[r2SCAN+rVV10] clean (110) face of InAs, reaction Si2H6(g) → SiH3* + SiH3* (dissociative adsorption; SiH3 goes to the In atom and SiH3 to the As atom) at two bonded surface atoms (bare In and bare As), A = 1.57 nm² per surface cell: net Bader charge of the reacting As atom at the saddle point = -0.90 e, net Bader charge of the reacting In atom at the saddle point = 0.86 e